{"formula": "Al2 Cu1 O4", "sg": "No. 141", "xc": "r2SCAN+U", "magnetic moment [μB per atom]": 0.00}
{"formula": "Bi1 Lu1 O3", "sg": "No. 161", "xc": "r2SCAN with independent particles and HSE06's gap, at long wavelengths", "long-wave birefringence by independent particles": 0.012, "long-wave refractive index by independent particles": 2.14}
{"formula": "In6 S7", "sg": "No. 11", "case": "wavelength: 2000", "xc": "HSE06 with independent particles, at long wavelengths", "long-wave refractive index by independent particles on HSE06's bands": 2.844, "long-wave birefringence by independent particles on HSE06's bands": 0.068}
{"formula": "C1 Dy1 K2 O7 P1", "sg": "No. 11", "xc": "DFT-r2SCAN", "remark": "4f moments left out", "magnetic moment [μB per atom]": 0.00}
{"formula": "Se3 Sn2", "sg": "No. 164", "xc": "Eliashberg theory (on r2SCAN's linear response, with PBEsol's spin-orbit correction)", "Sommerfeld coefficient γ in r2SCAN, with any correction for spin-orbit coupling [mJ/(mol K²)]": 6.28, "superconducting temperature by anisotropic Eliashberg theory in r2SCAN, with any correction for spin-orbit coupling [K]": 3.1, "electron-phonon coupling λ": 0.74, "superconducting temperature by isotropic Eliashberg theory [K]": 2.7, "spread of the superconducting gap over the Fermi surface in r2SCAN, with any correction for spin-orbit coupling [%]": 58, "London penetration depth without defects in r2SCAN, with any correction for spin-orbit coupling [nm]": 103}
{"formula": "Ag1 Cl2", "sg": "No. 2", "xc": "DFT-HSE06", "calculated band gap [eV]": 0.30}
{"formula": "Al1 C1 Ti3", "sg": "No. 127", "xc": "DFT-r2SCAN", "volume [Å³ per atom]": 14.5}
{"formula": "CdSe", "sg": "P63mc", "case": "(11-21) surface", "xc": "DFT-r2SCAN", "surface energy [J/m²]": 0.42}
{"formula": "C3 N1 Sc8", "sg": "No. 166", "xc": "DFT-r2SCAN", "magnetic moment [μB per atom]": 0.00}
{"formula": "β-PtO₂", "expt.": "PtO2 (phase not stated): formation enthalpy -134 kJ/mol (298 K)", "xc": "r2SCANh", "formation energy [eV per atom]": -0.61}
{"formula": "Ge2 Ni3 Sr1", "sg": "No. 194", "case": "(10-12)-oriented surface, without spin polarization", "xc": "DFT-r2SCAN", "work function [eV]": 3.80}
{"formula": "LaHg2", "sg": "P6/mmm", "case": "(0001) surface", "xc": "DFT-r2SCAN", "surface energy [J/m²]": 0.88}
{"formula": "Al1 N4 Zr3", "sg": "No. 221", "case": "(110)-oriented surface", "xc": "DFT-r2SCAN", "work function [eV]": 2.54}
{"formula": "Ba1 Ga4 Sr2", "sg": "No. 71", "case": "(017)-oriented surface", "xc": "DFT-r2SCAN", "work function [eV]": 2.84}
{"formula": "Bi4Te5S", "sg": "Cm", "xc": "r2SCAN, of the electrons alone, at long wavelengths", "birefringence": 1.014, "refractive index": 4.695}
{"formula": "α-Y₂TiO₅", "xc": "r2SCANh", "electronic permittivity": 3.90, "lowest optical vibration at Γ [cm⁻¹]": 88, "highest vibration at Γ, with the longitudinal shift [cm⁻¹]": 901}